Computed values

compound  system  theory  remark  isotropic HFCC of ⁶⁷Zn [MHz]  ⁶⁷Zn hyperfine coupling Axx (smallest-magnitude principal value) [MHz]  principal value of A(⁶⁷Zn) with the second-largest magnitude [MHz]  ⁶⁷Zn hyperfine principal value (largest in magnitude) [MHz]
amorphous InGaZnO4 (cooled at 270 K/ps)  Zn atom (neighbours O at 1.92, 1.97 and 1.98 Å; nearest metal Zn at 2.82 Å; 2.09 Å from the defect) at an O vacancy (charge +1; the missing O was bonded to 1 In, 1 Ga and 2 Zn; nearest metals Ga at 1.6 Å, Zn at 2.1 Å, In at 2.3 Å, Zn at 2.7 Å and Ga at 3.4 Å)  LAK on r2SCAN geometries  not checked against measurements; a learned potential made the glass; the structure isn't a minimum in HSE06; the isotropic part lacks core polarization; this form is never the stable one in HSE06  91.0  82.0  84.0  106
amorphous gallium zinc oxide with an atomic Ga:Zn ratio of 1:2  Zn atom (neighbours O at 1.85, 1.87 and 1.99 Å; nearest metal Zn at 3.08 Å; 4.14 Å from the defect) at an O vacancy (charge +1; the missing O was bonded to 4 Zn; nearest metals Zn at 1.8 Å, Zn at 2.2 Å, Zn at 2.2 Å, Zn at 2.5 Å and Zn at 3.3 Å)  LAK on r2SCAN geometries  not checked against measurements; a learned potential made the glass; it may ionize in a larger cell; the isotropic part lacks core polarization; this form is never the stable one in HSE06  19.2  18.6  19.1  19.9
amorphous gallium zinc oxide with an atomic Ga:Zn ratio of 1:5  Zn atom (neighbours O at 1.92, 2.01, 2.04 and 2.05 Å; nearest metal Ga at 2.81 Å; 2.71 Å from the defect) at an O vacancy holding one H (charge 0; as H on metal; the missing O was bonded to 1 Ga and 2 Zn; nearest metals Zn at 1.8 Å, Zn at 2.1 Å, Zn at 2.7 Å, Zn at 2.8 Å and Ga at 2.8 Å)  r²SCAN  not checked against measurements; a learned potential made the glass; the structure isn't a minimum in HSE06; the isotropic part lacks core polarization; this form is never the stable one in HSE06  11.1  10.1  11.2  12.1
amorphous In-Ga-Zn oxide (In:Ga:Zn = 1:3:6)  Zn atom (neighbours O at 1.90 and 1.92 Å; nearest metal Zn at 2.83 Å; 1.67 Å from the defect) with the most spin in its sphere at an O vacancy (charge +1; the missing O was bonded to 1 Ga and 3 Zn; nearest metals Zn at 1.7 Å, Zn at 1.7 Å, Zn at 2.5 Å, Ga at 2.8 Å and Zn at 3.1 Å)  HSE06 on r2SCAN geometries  not checked against measurements; a learned potential made the glass; the isotropic part lacks core polarization; this form is never the stable one in HSE06  459  448  451  479